{"formula": "trigonal SrRhO6I", "sg": "#149", "case": "neutral Rh interstitial, 27-site supercell", "xc": "PBEsol", "total magnetization of the cell [Bohr magnetons]": 1, "maximum local spin moment [Bohr magnetons]": 0.084}
{"formula": "Mo2V2S5Se3", "sg": "Pm", "case": "Sb substituting for V (next to 1 S and 5 Se), 1 in 4", "xc": "LDA", "remark": "doubtful", "total magnetization of the cell [Bohr magnetons]": 0.005}
{"formula": "rock-salt SnSe", "sg": "Fm-3m", "case": "Ir substituting for Sn, 1 in 16", "xc": "r²SCAN", "remark": "doubtful: the moment doesn't fit the electron count, so bands are partly filled on this k-mesh", "total magnetization of the cell [Bohr magnetons]": 1.442, "maximum local spin moment [Bohr magnetons]": 0.486}
{"formula": "In3TiGa5Sb9", "sg": "P1", "case": "close pair", "xc": "PBEsol", "remark": "doubtful: the moment doesn't fit the electron count, so bands are partly filled on this k-mesh", "total magnetization of the cell [Bohr magnetons]": 1.805, "maximum local spin moment [Bohr magnetons]": 0.755}
{"formula": "NaSrLaF6", "sg": "P3", "case": "O substituting for F (next to 8 F, 1 La, 1 Na and 2 Sr), 16.7% O", "xc": "AM05", "total magnetization of the cell [Bohr magnetons]": 1, "maximum local spin moment [Bohr magnetons]": 0.718}
{"formula": "A-site-ordered perovskite CaCu3Mn4O12", "case": "Re substitutional on Mn, 1 out of 8", "xc": "r²SCAN+rVV10", "remark": "doubtful: the moment doesn't fit the electron count, so bands are partly filled on this k-mesh", "total magnetization of the cell [Bohr magnetons]": 25.78, "maximum local spin moment [Bohr magnetons]": 2.837}
{"formula": "orthorhombic lanthanum diselenide", "sg": "#28", "case": "As substitutional on Se (site 4 of 4), 1 out of 16", "xc": "LDA", "remark": "doubtful", "total magnetization of the cell [Bohr magnetons]": 0.000, "maximum local spin moment [Bohr magnetons]": 0.000}
{"formula": "cubic ordered PuSe0.25S0.75", "sg": "#221", "case": "neutral S vacancy defect, 32-site supercell", "xc": "HSEsol", "total magnetization of the cell [Bohr magnetons]": 91.49, "maximum local spin moment [Bohr magnetons]": 5.144}
{"formula": "PuSe", "sg": "Fm-3m", "case": "W substituting for Pu, 1 in 16", "xc": "HSE06", "total magnetization of the cell [Bohr magnetons]": 86.93, "maximum local spin moment [Bohr magnetons]": 5.188}
{"formula": "orthorhombic ordered In0.25Al0.75N", "sg": "#38", "case": "neutral Al vacancy defect (site 2 of 2), 32-site supercell", "xc": "AM05", "total magnetization of the cell [Bohr magnetons]": 3.001, "maximum local spin moment [Bohr magnetons]": 0.491}
{"formula": "Al8PAs5Sb2", "sg": "Pm", "case": "neutral Al interstitial, 48-atom cell", "xc": "RS-DDH", "remark": "doubtful", "total magnetization of the cell [Bohr magnetons]": 1}
{"formula": "trigonal cobalticyanic acid", "sg": "#162", "case": "neutral interstitial Li atom, 32-site supercell", "xc": "TASK", "total magnetization of the cell [Bohr magnetons]": 0.994, "maximum local spin moment [Bohr magnetons]": 0.814}
{"formula": "monoclinic H2Cu3O2F4", "sg": "#14", "case": "Cl substitutional on O, 1 out of 8", "xc": "r²SCAN+rVV10", "remark": "not the ground state", "total magnetization of the cell [Bohr magnetons]": 11, "maximum local spin moment [Bohr magnetons]": 0.744}
{"formula": "orthorhombic Al4N3P", "sg": "#36", "case": "O substitutional on N (site 1 of 2), 1 out of 18", "xc": "r²SCAN+D4", "total magnetization of the cell [Bohr magnetons]": 1, "maximum local spin moment [Bohr magnetons]": 0.088}
{"formula": "hexagonal CaPdO3", "sg": "#182", "case": "neutral Ca interstitial, 30-site supercell", "xc": "LDA", "total magnetization of the cell [Bohr magnetons]": 1.996, "maximum local spin moment [Bohr magnetons]": 0.337}
{"formula": "tetragonal Sr3TiO5", "sg": "#140", "case": "Rb substitutional on Sr (10-fold site), 1 out of 12", "xc": "HSE06", "total magnetization of the cell [Bohr magnetons]": 1, "maximum local spin moment [Bohr magnetons]": 0.489}